Task: estimate the B3LYP-D4/C-PCM with no outer waters result for [Au(C3H3N2)2]- in aqueous media (linear, singlet, ligand bound by 2 ring N; ligand, in any protonation state: pyrazole).
Answer: gold–ring nitrogen bond length 2.023 Å

Task: estimate the B3LYP-D4/C-PCM with no outer waters result for the aqueous species Au(CH3N5)(OH)2(H2O)⁺ (square planar, singlet, ligand bound by 1 ring N, protonated at ring N; ligand, in any protonation state: 5-aminotetrazolate).
Answer: gold–ring nitrogen bond length 2.046 Å, Au–OH bond length 1.961 Å and length of the Au–O(aqua) bond 2.082 Å